Calculated properties

When an orthorhombic (Pca2_1) Hf0.5Zr0.5O2(111) ferroelectric capacitor with Ru(0001) electrodes at zero bias (6 cation planes thick, ordered alloy, hcp Ru strained to fit the film, abrupt single-domain model, polarization counted from cubic fluorite, polarized from bottom to top, with one added H atom just under cation plane 2 from the bottom (by its place in the cubic fluorite), one per 45 Å², neutral cell) is calculated with RPBE on r2SCAN+rVV10 geometries (remark: not checked against measurements), the formation energy of the added H (relative to H2 at 0 K, uncorrected) is 0.67 eV.